Calculated properties

[r2SCAN+rVV10] α-cristobalite SiO2(101) surface with 4.9 single silanol groups per nm², band of the antisymmetric C-H stretch of CH3 bonded to Ga (4 modes per cell) at the reacting site after the step O-H* + GaMe3 → O-GaMe2* + CH4, 1.6 nm² supercell (remark: the product may have lower forms): mean internuclear distance r of the bonds taking part in the stretch = 1.092 Å, Cartesian interatomic force constant along the bond = 30.5 eV/Å²